compound  space group  system  functional  remark  result
Ti2CrCN2  I4mm, tetragonal  neutral N monovacancy (V_{N}) (next to 1 Cr and 5 Ti), cell size N_atoms = 30  PBEsol+DMFT  not the ground state  max. long-lived d moment (PM state) 2.544 Bohr magnetons; instantaneous d-shell moment (maximum over sites) 2.943 Bohr magnetons
Ta2Co6B  Fm-3m  C substituting for B, 1 in 4  PBEsol+DMFT  -  max. long-lived d moment (PM state) 0.164 Bohr magnetons; instantaneous d-shell moment (maximum over sites) 1.430 Bohr magnetons
La2Cu2O5 (100) surface  Pbam, orthorhombic  8.1 Å slab  PBEsol+DMFT  -  max. long-lived d moment (PM state) 0.272 Bohr magnetons; instantaneous d-shell moment (maximum over sites) 0.904 Bohr magnetons; quasiparticle mass enhancement 1.888
wolframite NiWO4 (110) surface  -  3.5 Å slab  PBEsol+DMFT  not the ground state  max. long-lived d moment (PM state) 1.877 Bohr magnetons; instantaneous d-shell moment (maximum over sites) 1.917 Bohr magnetons
MgNi2Sb  Fm-3m, cubic  -  PBEsol+DMFT  -  max. long-lived d moment (PM state) 0.040 Bohr magnetons; instantaneous d-shell moment (maximum over sites) 0.864 Bohr magnetons
Ni2Cu3  C2/m  -  PBEsol+DMFT  -  max. long-lived d moment (PM state) 0.236 Bohr magnetons; instantaneous d-shell moment (maximum over sites) 1.000 Bohr magnetons; quasiparticle mass enhancement 1.864
Co3Cu  Pmmn, orthorhombic  -  PBEsol+DMFT  -  max. long-lived d moment (PM state) 1.037 Bohr magnetons; instantaneous d-shell moment (maximum over sites) 1.667 Bohr magnetons; quasiparticle mass enhancement 2.875
Nb2Cu3Al  P63/mmc, hexagonal  neutral Cu on the Al site (Cu_{Al}), cell size N_atoms = 36  PBEsol+DMFT  -  max. long-lived d moment (PM state) 0.426 Bohr magnetons; instantaneous d-shell moment (maximum over sites) 1.816 Bohr magnetons